Calculated properties

Calculations on monoclinic PbCd3S4 (Cm) with HSE06 yield a density of 5.271 g/cm³, a mean distance to the nearest neighbour of 2.564 Å, a lattice constant a of 15.10 Å, a lattice constant b of 4.258 Å, a lattice constant c of 6.971 Å and a β of the conventional cell of 109.0 °.
With PBEsol, we obtain for Bi2VO5 (Cmc21) a density of 7.570 g/cm³, a mean distance to the nearest neighbour of 1.970 Å, a lattice constant a of 15.55 Å, a lattice constant b of 5.607 Å, a lattice constant c of 5.523 Å and a mean distance from the V site to its 4 nearest neighbours of 1.768 Å.